Calculated properties

crystal, case, method, remark, (+2/+1) charge transition level above the VBM at -1.5% hydrostatic volume change [eV], (+2/+1) charge transition level above the VBM at +1.5% hydrostatic volume change [eV], "ε(+2/+1) − E_VBM at -2% (001) biaxial strain, lowest-energy orientation [eV]", "ε(+2/+1) − E_VBM at +2% (001) biaxial strain, lowest-energy orientation [eV]", "(+2/+1) charge transition level above the VBM at -1% strain under uniaxial stress along [110], most favorable defect orientation [eV]", "(+2/+1) charge transition level above the VBM at +1% strain under uniaxial stress along [110], most favorable defect orientation [eV]"
c-indium(III) oxide, "substitutional iron impurity at the indium site, charge-state-specific ground-state geometry", hybrid DFT (HSE06), the supercell may bias an open shell's anisotropy; its two charges lie on unlike sites or axes; not checked against measurements, 0.387, 0.358, 0.346, 0.306, 0.345, 0.342